According to transition-state theory on rev-vdW-DF2//r²SCAN+rVV10 (no better than guessing on published processes), the initial uptake of MoO2Cl2 after the inhibitor (dimethylamino)trimethylsilane (100 Pa; a layer with a one-molecule gap in each cell wherever it stays) on Si(100)-(2×1), with one Cl on each dimer atom versus amorphous HfO2 with 6.7 OH per nm² (precursor at 10 Pa) (remark: this method missed its lab check on sticking probabilities; first steps on ideal surfaces, not a film's selectivity; one patch of a glass that a learned potential made; the limits are for a further step that takes 1 s or no time; this approach missed its lab check on selectivity) has a lower bound on log10 of the uptake rate on chlorine-terminated silicon relative to HfO2 at 250 °C of -14.7 and an upper bound on log10 of the ratio of the uptake rate on Cl-terminated Si to that on HfO2 at 250 °C of -7.7.